interfacial Co at coincident Ru(0001)/TaN(0001) (WC type, Ta-terminated) (site of lowest segregation energy, one solute atom per 1.01 nm², near-coincidence match of 16:13 surface cells, in-plane rotation 13.9°, misfit accommodated by straining TaN 2.2% and 2.2%) was studied in DFT-r2SCAN (remark: an idealized interface, with no sites tried inside the TaN), where its minimum Co-Ta distance from the solute equals 2.47 angstrom, its minimum Co-Ru distance from the solute equals 2.48 angstrom, its Bader charge on the Co solute atom equals -0.06 e, its atomic magnetic moment of the Co solute, Hirshfeld partitioning equals 1.36 μB and its Voronoi cell volume of the Co solute equals 13.2 Å^3.